First-principles data

Compound	Space group	System	Method	Electronic density of states near the Fermi level (within about 0.4 eV) [states/eV per atom]
monoclinic Pt3Ni5Si8 (platinum nickel silicide)	Pm	neutral silicon vacancy (V_Si) (site 1 of 8), 32-atom simulation cell	r2SCAN	0.278